compound	space group	case	theory	remark	result
VMnLiO4	Cmcm	N on the O site (4-fold site), 6.25% N	PBEsol	not the ground state	total magnetization of the cell 19 μB; largest single-site spin moment (m_max) 3.735 μB
beta-germanium(IV) nitride	P63/m	-	LAK	-	calculated maximum bandgap in the neighbourhood of the Fermi energy 2.714 eV; calculated E_LUMO − E_HOMO 2.714 eV
HgCd2S3	P3m1	neutral Cd vacancy (site 1 of 4), 36-atom cell, from the pure elements	rSCAN	doubtful: it includes the strain energy of another functional's geometry	defect formation enthalpy ΔH_f 4.16 eV
AlIn4GaSe6	-	sheet	PBE+D3	doubtful: it includes the strain energy of another functional's geometry	mixing energy relative to isostructural AlGa5Se6 and AlIn5Se6 sheets -0.927 meV atom⁻¹
PtSeTe	P3m1	neutral antisite Pt on the Se sublattice, 27-atom cell	PBEsol	-	average outward displacement of the defect's nearest neighbors -0.026 angstrom; largest atomic shift in the host crystal 0.165 angstrom
InCuSTe	R3m	-	PBEsol	-	Debye temperature derived from elastic moduli 180.8 K
PdCoGe	P4/nmm	(100)-oriented surface, 8.9 Å film	LDA	-	net spin moment 0.19 μ_B/atom
RbCsH2	P4/mmm	-	PBEsol	-	cell volume per atom 28.7 Å^3/atom